When a H interstitial defect (H_{i}) in zinc-blende silicon carbide (3C polytype, charge -1, Td symmetry) is calculated with DFT-r2SCAN, the interatomic distance d_H–Si from the defect H, averaged over 4 adjacent Si atoms is 1.811 Å and the net integrated spin magnetization is 0 Bohr magnetons.